Calculations on the third transition state in the aqueous oxidation of the Si-Si bond of Si(OH)3-SiH2OH (a cluster model of silicon) by HO2⁻ (3 further explicit waters, etchant at 1 mol/L, multistep oxidation; at this point: Si-O forms, Si-Si breaks, O-O breaks and H transfer) with ωB97M-V/SMD//B3LYP-D4 yield a Si-Si Wiberg bond order (bond to the leaving group) of 0.65, an intrinsic atomic orbital charge on the central Si of 1.57 e and an intrinsic atomic orbital charge on the leaving Si of 0.75 e.
With ωB97M-V/SMD//B3LYP-D4, we obtain for the third transition state in the aqueous cleavage of the Si-Si bond of SiHF2-SiH3 (a cluster model of silicon) by F⁻ (3 further explicit waters, etchant at 1 mol/L, associative path; at this point: Si-Si breaks) a Si-Si Wiberg bond order (bond to the leaving group) of 0.20, an intrinsic atomic orbital charge on the central Si of 1.72 e and an intrinsic atomic orbital charge on the leaving Si of -0.26 e.
Calculations on the first transition state in the aqueous cleavage of the Si-Si bond of SiF-Si at a corner of a ten-atom cage cut from silicon and capped with H, as on a (111) face (a cluster model of silicon) by F⁻ (3 further explicit waters, etchant at 1 mol/L, associative path; at this point: Si-F forms) with ωB97M-V/SMD//B3LYP-D4 yield a Si-Si Wiberg bond order (bond to the leaving group) of 0.95, an intrinsic atomic orbital charge on the central Si of 0.69 e, an intrinsic atomic orbital charge on the leaving Si of 0.20 e and a Si-F Wiberg bond order (forming bond) of 0.17.
Calculations on the first transition state in the aqueous cleavage of the Si-Si bond of Si(OH)3-SiH3 (a cluster model of silicon) by HF2⁻ (2 further explicit waters, etchant at 1 mol/L, associative path; at this point: Si-F forms) with ωB97M-V/SMD//B3LYP-D4 yield a Si-Si Wiberg bond order (bond to the leaving group) of 0.89, an intrinsic atomic orbital charge on the central Si of 1.54 e, an intrinsic atomic orbital charge on the leaving Si of 0.30 e and a Si-F Wiberg bond order (forming bond) of 0.20.
With ωB97M-V/SMD//B3LYP-D4, we obtain for the intermediate in the aqueous cleavage of the Si-Si bond of Si(SiH3)2(OH)-SiH3 (a cluster model of silicon) by F⁻ (4 further explicit waters, etchant at 1 mol/L, associative path; at this point: adduct) a Si-Si Wiberg bond order (bond to the leaving group) of 0.96, an intrinsic atomic orbital charge on the central Si of 0.50 e, an intrinsic atomic orbital charge on the leaving Si of 0.39 e and a Si-F Wiberg bond order (new bond) of 0.15.
Calculations on the first transition state in the aqueous oxidation of the Si-Si bond of Si(SiH3)F2-SiH3 (a cluster model of silicon) by H2O2 with HF (3 further explicit waters, etchant at 1 mol/L, its parts already together, multistep oxidation; at this point: Si-O forms and H transfer) with ωB97M-V/SMD//B3LYP-D4 yield a Si-Si Wiberg bond order (bond to the leaving group) of 0.93, an intrinsic atomic orbital charge on the central Si of 1.13 e, an intrinsic atomic orbital charge on the leaving Si of 0.35 e and a Si-O Wiberg bond order (forming bond) of 0.35.
With ωB97M-V/SMD//B3LYP-D4, we obtain for the first transition state in the aqueous cleavage of the Si-Si bond of SiH2(OH)-SiF3 (a cluster model of silicon) by OH⁻ (3 further explicit waters, etchant at 1 mol/L, associative path; at this point: Si-O forms and 2 H transfers) a Si-Si Wiberg bond order (bond to the leaving group) of 0.81, an intrinsic atomic orbital charge on the central Si of 0.90 e, an intrinsic atomic orbital charge on the leaving Si of 1.54 e and a Si-O Wiberg bond order (forming bond) of 0.23.
With ωB97M-V/SMD//B3LYP-D4, we obtain for the second transition state in the aqueous cleavage of the Si-Si bond of Si(AsH2)(SiH3)(OH)-SiH3 (a cluster model of silicon with arsenic) by HF (3 further explicit waters, etchant at 1 mol/L, associative path; at this point: Si-Si breaks and 2 H transfers) a Si-Si Wiberg bond order (bond to the leaving group) of 0.14, an intrinsic atomic orbital charge on the central Si of 1.15 e and an intrinsic atomic orbital charge on the leaving Si of -0.25 e.